Simulation summary

compound & space group & system & method & remark & total energy with respect to the R3m structure [meV atom⁻¹] \\
\hline
6H-SiC & P63mc & started as P63mc (form 2) & DFT (PBEsol) & doubtful: it includes the strain energy of another functional's geometry & -0.05 \\